Q: What does r2SCAN+rVV10 give for SiMe3Cl adsorbed on bare Si(100), with buckled dimers (p(2×2)) (coverage 0.85 per nm², intact) (remark: at best metastable, as a reacted form is lower in r2SCAN+rVV10)?
A: The shortest bond from adsorbate Cl to surface Si is 2.44 Å, the largest change in d(Si–Cl) from the free to the adsorbed molecule is 0.084 Å and the largest change in d(Si–C) from the free to the adsorbed molecule is -0.012 Å.